Task: estimate the PBEsol result for monoclinic La1 O8 Ta2 Y1 (#5).
Answer: lowest optical phonon at the zone centre (negative if imaginary) 109.5 cm⁻¹, mean electronic relative permittivity 4.732 and long-wavelength refractive index (mean over directions) 2.175

Task: estimate the PBEsol result for rhombohedral Be1 Hg6 Se5 Te2 (#160).
Answer: lowest optical phonon at the zone centre (negative if imaginary) 13.94 cm⁻¹

Q: What does PET-MAD-S 1.6 (machine-learned potential) give for rhombohedral F6 Na8 S1 (#148)?
A: The lowest optical phonon at the zone centre (negative if imaginary) is 61.15 cm⁻¹.

Q: What does r2SCAN give for AuInI4 (I-4)?
A: The lowest optical phonon at the zone centre (negative if imaginary) is 14.82 cm⁻¹.

Task: estimate the EAM (force field) result for orthorhombic Pd1 Pt1 W1 (#63) (+2.4% biaxial strain in the (100) plane).
Answer: lowest optical phonon at the zone centre (negative if imaginary) 34.38 cm⁻¹

Task: estimate the LDA result for hexagonal Ta1 Zr2 (#191).
Answer: lowest optical phonon at the zone centre (negative if imaginary) 39.79 cm⁻¹

Q: What does PBEsol give for hexagonal Al3 Co1 La3 Si2 (#189)?
A: The lowest optical phonon at the zone centre (negative if imaginary) is 100.5 cm⁻¹, the resistivity from phonons at 300 K (in the basal plane) is 65.02 μΩ cm, the resistivity from phonons at 300 K (along c) is 44.50 μΩ cm, the electron-phonon coupling constant λ is 0.309 and the electrons' mean free path at 300 K is 5.259 nm.

Task: estimate the MACE-MPA-0 (machine-learned potential) result for rhombohedral Al2 As5 B2 Ga1 (#160).
Answer: lowest optical phonon at the zone centre (negative if imaginary) 45.97 cm⁻¹

Q: What does HSEsol give for hexagonal F2 I1 K1 (#194) (+1.5% biaxial strain in the (10-10) plane)?
A: The lowest optical phonon at the zone centre (negative if imaginary) is -26.07 cm⁻¹.

Task: estimate the r²SCAN+D3(BJ) result for tetragonal Rb2 S4 Sn1 Sr1 (#121).
Answer: lowest optical phonon at the zone centre (negative if imaginary) 62.20 cm⁻¹, mean electronic relative permittivity 4.116, long-wavelength refractive index (mean over directions) 2.029 and birefringence (extraordinary less ordinary index) 0.076

Task: estimate the PBEsol result for InSbO3 (R3m) (at 4.5 GPa).
Answer: lowest optical phonon at the zone centre (negative if imaginary) 122.5 cm⁻¹, mean electronic relative permittivity 4.661 and long-wavelength refractive index (mean over directions) 2.159

Task: estimate the rev-vdW-DF2 result for kotulskite (PdTe) (#194) (+1% biaxial strain in the (0001) plane, other dimensions held).
Answer: lowest optical phonon at the zone centre (negative if imaginary) 78.09 cm⁻¹